Simulation summary

[PBEsol] orthorhombic KPd3O6 (potassium palladium oxide) in Cmcm, No. 63 (remark: the magnetic order is undecided): largest atomic moment = 0.17 μB, magnetisation = 0.00 T, size of the spin polarisation at Fermi level = 0.0 %, lead of parallel spins over the best other order = -1 meV per magnetic atom
[HSEsol] AsP3 in R3m: formation energy = 0.23 eV/atom
[PBE] PbF4 in I4122: density = 2.95 g/cm³, energy above competing phases = 26 meV/atom, cohesive energy = 3.32 eV/atom [expt.: PbF4 (I4/mmm): density = 6.7 g/cm³ (293 K), cohesive energy = 3.02 eV per atom (heats of formation)]
[G0W0@r2SCAN] tetragonal GeSi2O6 in I-42d, No. 122, start: r²SCAN: least direct gap by G0W0 from r2SCAN = 9.08 eV, excess of the least direct gap over the band gap by G0W0 from r2SCAN = 0.00 eV
[HSE06] CsTlTe2 in I-4m2: computed least direct gap = 0.73 eV
[r2SCAN] triclinic K3Ag2Cu2O8 (potassium silver copper oxide) in P-1, No. 2: formation energy = -0.79 eV/atom
[r2SCAN+rVV10] tetragonal KIr2As2 (potassium iridium arsenide) in I4/mmm, No. 139: magnetic moment = 0.00 μB/atom
[r2SCAN+rVV10] kyawthuite (bismuth antimonate): formation energy = -1.59 eV/atom
[r2SCAN+U] orthorhombic U5O13 (uranium oxide) in Pbam, No. 55: largest atomic moment = 0.90 μB, magnetisation = 0.00 T, lead of parallel spins over the best other order = -11.7 meV per magnetic atom
[r2SCAN] NaTcF5 in C2/c: volume = 15.1 Å³/atom
[r2SCAN] KCo4O8 in I4/m: density = 5.31 g/cm³, cohesive energy = 4.63 eV/atom, states at Fermi level = 0.173 per eV per atom
[r2SCAN] monoclinic KFeAs2 (potassium iron arsenide) in P2_1/m, No. 11: volume = 24.3 Å³/atom
[r2SCAN+U] trigonal Ni4Mn5F18 (nickel manganese fluoride) in P321, No. 150: largest atomic moment = 4.25 μB, magnetisation = 0.61 T, lead of parallel spins over the best other order = -29 meV per magnetic atom
[r2SCAN] hexagonal Mo2Be3Si (molybdenum beryllium silicide) in P6_3/mmc, No. 194: formation energy = -0.39 eV/atom
[r2SCAN] tetragonal intermetallic GdCo2Be2 in I4/mmm, No. 139: computed band gap = 0.00 eV
[r2SCAN] Zr3Cu4Si6 in I4/mmm: formation energy = -0.54 eV/atom